compound; symmetry; case; functional; remark; B 1s core-level shift with respect to B_Al in the 0 charge state [eV]
wurtzite AlN; P6₃mc, hexagonal; Mg replacing Al neighboring B replacing Al (Mg(Al)–B(Al)), charge -1, atom: B with 4 N at 1.59 to 1.73 Å, part of the defect; PBEsol ΔSCF on r2SCAN geometries; such values missed their lab check, which had only other elements; -0.60